Crystal, System, Theory, Remark, Result
"methylated amorphous SiO2 (a model of SiOCH), with 2.8 Si-CH3 and 1.4 OH per nm²", "reaction Si(NCO)4 → SiC4N4O4(CH3)* (in which the surface's Si-C bond parts, with what it took from the surface in brackets), 1.45 nm² cell, gas at 10 Pa", transition-state theory on optB88-vdW//r²SCAN+rVV10, r2SCAN+rVV10 missed its lab check on sticking probabilities; one patch of a glass that a learned potential made; the slab may have a lower form; with estimated vibrations, base-10 logarithm of the unimolecular rate constant from the adsorbed state in s⁻¹ at 250 °C -13.6
bare Ru(0001) slab, "HfCl4 adsorbed on a full inhibitor layer of (dimethylamino)dimethyl(3,3,3-trifluoropropyl)silane (bound by SiMe2(C2H4CF3)(NMe2) → SiC7H15NF3* + ½ H2; 1.9 per nm²), less one molecule per cell,, 1.57 nm² periodic slab model", rev-vdW-DF2//r²SCAN+rVV10, not checked against measurements, non-dissociative adsorption energy (negative if bound) -2.68 eV
"NH/TiN(111) (1 ML, adsorbed at the next-layer N sites)", "reaction N-H* + MoOCl4 → N-MoOCl3* + HCl, A = 0.93 nm², P = 10 Pa", transition-state theory on optB88-vdW//r²SCAN+rVV10, not checked against measurements; the path was followed in a higher electronic state, "Arrhenius desorption energy E_des of the gaseous product, T = 250 °C 0.39 eV; log10[k_des(product) (s⁻¹)] at 250 °C 11.0"
OH-terminated monoclinic HfO2(-111) (2.3 terminal and 2.3 bridging OH nm⁻²), "reaction O-H* + Ru(EtCp)2 → O-Ru(EtCp)* + EtCpH (Ru(EtCp)2 = bis(ethylcyclopentadienyl)ruthenium) at a full inhibitor layer of (dimethylamino)trimethylsilane (bound by SiMe3(NMe2) + H* → SiC3H9* + C2H7N; 3.1 per nm²), less one molecule per cell,, 1.31 nm² periodic slab model", r²SCAN+rVV10, the reference layer relaxed to a lower form, "reacting H···C separation at the transition state 1.10 angstrom; reacting Ru···O separation at the transition state 2.67 angstrom; reacting O···H separation at the transition state 2.23 angstrom; smallest of 5 reacting Ru–C interatomic distances at the saddle point 2.15 angstrom; reacting Ru-C distance at the transition state, longest of 5 2.59 angstrom"
bare Cu(111), "reaction [C8H17O3P]H* + HfCp(NMe2)3 → [C8H17O3P]Hf(C5H5)(NMe2)2* + HNMe2 (HfCp(NMe2)3 = (cyclopentadienyl)tris(dimethylamido)hafnium) at a full inhibitor layer of octylphosphonic acid (bound by OctPO3H2 → PC8H18O3* + ½ H2; 5.4 per nm²), 1.48 nm² cell", rev-vdW-DF2//r²SCAN+rVV10, "not checked against measurements; from a constrained structure, not a true saddle", transition-state energy relative to the separated reactants 10.86 eV; activation energy E_a referenced to the adsorbed state 11.36 eV
"model of the native oxide film on cobalt, wurtzite CoO(0001) with bridging OH at a surface density of 5.7 nm⁻²", "reaction O-H* + HfCp2Me2 → O-Hf(C5H5)Me2* + CpH (HfCp2Me2 = bis(cyclopentadienyl)dimethylhafnium), 1.40 nm² periodic slab model", rev-vdW-DF2//r²SCAN+rVV10, not checked against measurements; this method nearly closes the oxide's gap, reaction energy from the separated reactants to the adsorbed products -0.90 eV; ΔE_rxn (separated reactants → separated products) -0.57 eV; by-product desorption energy 0.33 eV
bare W(110) slab, "reaction Hf(NMe2)4 → C8H23HfN4* + H* (by C-H scission; Hf(NMe2)4 = tetrakis(dimethylamido)hafnium) at a full inhibitor layer of tris(dimethylamino)(methyl)silane (bound by SiMe(NMe2)3 → SiC5H15N2* + C2H6N*; 1.3 per nm²), A = 1.48 nm², P = 10 Pa", transition-state theory on optB88-vdW//r²SCAN+rVV10, "not checked against measurements; an unconfirmed saddle; the inhibitors move aside, over an unknown barrier; with estimated vibrations", "activation energy of the reaction from the adsorbed state, from the local Arrhenius slope at 250 °C 1.74 eV; base-10 logarithm of the unimolecular rate constant from the adsorbed state in s⁻¹ at 250 °C -8.3; log10 of the reactive sticking probability at 250 °C -18.1"
bare Mo(110) slab, "reaction AlCl3 → AlCl2* + Cl* at a full inhibitor layer of (dimethylamino)trimethylsilane (bound by SiMe3(NMe2) → SiC5H14N* + ½ H2; 2.0 per nm²), 1.54 nm² periodic slab model", rev-vdW-DF2//r²SCAN+rVV10, "not checked against measurements; other bonds change too; the inhibitors move aside, over an unknown barrier", reaction energy from the separated reactants to the adsorbed products -2.80 eV